## gaseous IrCp(CO)(PMe3), name: carbonyl(cyclopentadienyl)(trimethylphosphine)iridium
binary-encounter-Bethe (BEB) theory on G0W0 levels//ωB97X-D3(BJ) results
remark: not checked against measurements
electron-impact ionization rate coefficient (Maxwellian electrons, kT = 2 eV): 2.6e-15 m³/s
electron-impact ionization rate coefficient (Maxwellian electrons, kT = 3 eV): 1.4e-14 m³/s
electron-impact ionization rate coefficient (Maxwellian electrons, kT = 5 eV): 6.7e-14 m³/s
electron-impact ionization rate coefficient (Maxwellian electrons, kT = 10 eV): 2.9e-13 m³/s

## gaseous HfCl(OH)3, name: chlorotrihydroxohafnium
binary-encounter-Bethe (BEB) theory on G0W0 levels//ωB97X-D3(BJ) results
remark: not checked against measurements
electron-impact ionization rate coefficient (Maxwellian electrons, kT = 2 eV): 2.4e-16 m³/s
electron-impact ionization rate coefficient (Maxwellian electrons, kT = 3 eV): 2.3e-15 m³/s
electron-impact ionization rate coefficient (Maxwellian electrons, kT = 5 eV): 1.7e-14 m³/s
electron-impact ionization rate coefficient (Maxwellian electrons, kT = 10 eV): 9.1e-14 m³/s

## gaseous GaMe(OMe)2, name: dimethoxo(methyl)gallium
binary-encounter-Bethe (BEB) theory on G0W0 levels//ωB97X-D3(BJ) results
remark: not checked against measurements
electron-impact ionization rate coefficient (Maxwellian electrons, kT = 2 eV): 2.9e-16 m³/s
electron-impact ionization rate coefficient (Maxwellian electrons, kT = 3 eV): 2.6e-15 m³/s
electron-impact ionization rate coefficient (Maxwellian electrons, kT = 5 eV): 1.8e-14 m³/s
electron-impact ionization rate coefficient (Maxwellian electrons, kT = 10 eV): 1e-13 m³/s

## gaseous Zr(GeH3)(NMe2)3, name: tris(dimethylamido)(germyl)zirconium
binary-encounter-Bethe (BEB) theory on Hartree-Fock orbitals with an ωB97M-V threshold results
remark: not checked against measurements
electron-impact ionization rate coefficient (Maxwellian electrons, kT = 2 eV): 1.3e-15 m³/s
electron-impact ionization rate coefficient (Maxwellian electrons, kT = 3 eV): 8.3e-15 m³/s
electron-impact ionization rate coefficient (Maxwellian electrons, kT = 5 eV): 4.8e-14 m³/s
electron-impact ionization rate coefficient (Maxwellian electrons, kT = 10 eV): 2.3e-13 m³/s

## gaseous LuBr, name: lutetium monobromide
binary-encounter-Bethe (BEB) theory on G0W0 levels//ωB97X-D3(BJ) results
remark: not checked against measurements
electron-impact ionization rate coefficient (Maxwellian electrons, kT = 2 eV): 1.3e-15 m³/s
electron-impact ionization rate coefficient (Maxwellian electrons, kT = 3 eV): 6.5e-15 m³/s
electron-impact ionization rate coefficient (Maxwellian electrons, kT = 5 eV): 2.7e-14 m³/s
electron-impact ionization rate coefficient (Maxwellian electrons, kT = 10 eV): 1e-13 m³/s

## gaseous MeCH=NH, name: ethanimine
binary-encounter-Bethe (BEB) theory on G0W0 levels//ωB97X-D3(BJ) results
remark: not checked against measurements
electron-impact ionization rate coefficient (Maxwellian electrons, kT = 2 eV): 1.3e-16 m³/s
electron-impact ionization rate coefficient (Maxwellian electrons, kT = 3 eV): 1.2e-15 m³/s
electron-impact ionization rate coefficient (Maxwellian electrons, kT = 5 eV): 8.6e-15 m³/s
electron-impact ionization rate coefficient (Maxwellian electrons, kT = 10 eV): 4.9e-14 m³/s

## gaseous HfCl3Br, name: bromotrichlorohafnium
binary-encounter-Bethe (BEB) theory on G0W0 levels//ωB97X-D3(BJ) results
remark: not checked against measurements
electron-impact ionization rate coefficient (Maxwellian electrons, kT = 2 eV): 3.1e-16 m³/s
electron-impact ionization rate coefficient (Maxwellian electrons, kT = 3 eV): 3.2e-15 m³/s
electron-impact ionization rate coefficient (Maxwellian electrons, kT = 5 eV): 2.4e-14 m³/s
electron-impact ionization rate coefficient (Maxwellian electrons, kT = 10 eV): 1.3e-13 m³/s

## gaseous VI2, name: vanadium diiodide
binary-encounter-Bethe (BEB) theory on Hartree-Fock orbitals with an ωB97M-V threshold results
remark: not checked against measurements; its ionization threshold is unsure
electron-impact ionization rate coefficient (Maxwellian electrons, kT = 2 eV): 7.6e-16 m³/s
electron-impact ionization rate coefficient (Maxwellian electrons, kT = 3 eV): 5.5e-15 m³/s
electron-impact ionization rate coefficient (Maxwellian electrons, kT = 5 eV): 3e-14 m³/s
electron-impact ionization rate coefficient (Maxwellian electrons, kT = 10 eV): 1.3e-13 m³/s

## gaseous SiF(NHMe), name: fluoro(methylamido)silicon
binary-encounter-Bethe (BEB) theory on G0W0 levels//ωB97X-D3(BJ) results
remark: not checked against measurements
electron-impact ionization rate coefficient (Maxwellian electrons, kT = 2 eV): 2.7e-16 m³/s
electron-impact ionization rate coefficient (Maxwellian electrons, kT = 3 eV): 2.1e-15 m³/s
electron-impact ionization rate coefficient (Maxwellian electrons, kT = 5 eV): 1.3e-14 m³/s
electron-impact ionization rate coefficient (Maxwellian electrons, kT = 10 eV): 6.5e-14 m³/s

## gaseous AlF3(thf), name: trifluoro(tetrahydrofuran)aluminium
binary-encounter-Bethe (BEB) theory on G0W0 levels//ωB97X-D3(BJ) results
remark: not checked against measurements
electron-impact ionization rate coefficient (Maxwellian electrons, kT = 2 eV): 8.9e-17 m³/s
electron-impact ionization rate coefficient (Maxwellian electrons, kT = 3 eV): 1.2e-15 m³/s
electron-impact ionization rate coefficient (Maxwellian electrons, kT = 5 eV): 1.2e-14 m³/s
electron-impact ionization rate coefficient (Maxwellian electrons, kT = 10 eV): 8.5e-14 m³/s

## gaseous TaF4(NiPr2), name: (diisopropylamido)tetrafluorotantalum
binary-encounter-Bethe (BEB) theory on G0W0 levels//ωB97X-D3(BJ) results
remark: not checked against measurements
electron-impact ionization rate coefficient (Maxwellian electrons, kT = 2 eV): 2.7e-16 m³/s
electron-impact ionization rate coefficient (Maxwellian electrons, kT = 3 eV): 2.9e-15 m³/s
electron-impact ionization rate coefficient (Maxwellian electrons, kT = 5 eV): 2.4e-14 m³/s
electron-impact ionization rate coefficient (Maxwellian electrons, kT = 10 eV): 1.5e-13 m³/s

## gaseous SiF4(NHMe2), name: (dimethylamine)tetrafluorosilicon
binary-encounter-Bethe (BEB) theory on G0W0 levels//ωB97X-D3(BJ) results
remark: not checked against measurements
electron-impact ionization rate coefficient (Maxwellian electrons, kT = 2 eV): 6.1e-17 m³/s
electron-impact ionization rate coefficient (Maxwellian electrons, kT = 3 eV): 8.9e-16 m³/s
electron-impact ionization rate coefficient (Maxwellian electrons, kT = 5 eV): 9.3e-15 m³/s
electron-impact ionization rate coefficient (Maxwellian electrons, kT = 10 eV): 6.9e-14 m³/s

## gaseous AlH(NEt2), name: (diethylamido)hydridoaluminium
binary-encounter-Bethe (BEB) theory on G0W0 levels//ωB97X-D3(BJ) results
remark: not checked against measurements
electron-impact ionization rate coefficient (Maxwellian electrons, kT = 2 eV): 8.9e-16 m³/s
electron-impact ionization rate coefficient (Maxwellian electrons, kT = 3 eV): 5.5e-15 m³/s
electron-impact ionization rate coefficient (Maxwellian electrons, kT = 5 eV): 3e-14 m³/s
electron-impact ionization rate coefficient (Maxwellian electrons, kT = 10 eV): 1.4e-13 m³/s

## gaseous CHFI2, name: fluorodiiodomethane
binary-encounter-Bethe (BEB) theory on G0W0 levels//ωB97X-D3(BJ) results
remark: not checked against measurements
electron-impact ionization rate coefficient (Maxwellian electrons, kT = 2 eV): 6.1e-16 m³/s
electron-impact ionization rate coefficient (Maxwellian electrons, kT = 3 eV): 4.5e-15 m³/s
electron-impact ionization rate coefficient (Maxwellian electrons, kT = 5 eV): 2.5e-14 m³/s
electron-impact ionization rate coefficient (Maxwellian electrons, kT = 10 eV): 1.1e-13 m³/s

## gaseous Ru(allyl)Br(CO), name: (allyl)bromo(carbonyl)ruthenium
binary-encounter-Bethe (BEB) theory on G0W0 levels//ωB97X-D3(BJ) results
remark: not checked against measurements
electron-impact ionization rate coefficient (Maxwellian electrons, kT = 2 eV): 8.9e-16 m³/s
electron-impact ionization rate coefficient (Maxwellian electrons, kT = 3 eV): 6.1e-15 m³/s
electron-impact ionization rate coefficient (Maxwellian electrons, kT = 5 eV): 3.4e-14 m³/s
electron-impact ionization rate coefficient (Maxwellian electrons, kT = 10 eV): 1.6e-13 m³/s

## gaseous V(OH)4, name: tetrahydroxovanadium
binary-encounter-Bethe (BEB) theory on G0W0 levels//ωB97X-D3(BJ) results
remark: not checked against measurements
electron-impact ionization rate coefficient (Maxwellian electrons, kT = 2 eV): 1.7e-16 m³/s
electron-impact ionization rate coefficient (Maxwellian electrons, kT = 3 eV): 1.7e-15 m³/s
electron-impact ionization rate coefficient (Maxwellian electrons, kT = 5 eV): 1.2e-14 m³/s
electron-impact ionization rate coefficient (Maxwellian electrons, kT = 10 eV): 7.1e-14 m³/s